Computed values

Task: estimate the G0W0@ωB97X-D3(BJ)//ωB97X-D3(BJ) result for gaseous SiHCl2I (name: dichloroiodosilane).
Answer: negative of the energy of occupied level 7 relative to vacuum, counted from the highest, degenerate levels grouped 14.7 eV and negative of the energy of occupied level 8 relative to vacuum, counted from the highest, degenerate levels grouped 18.0 eV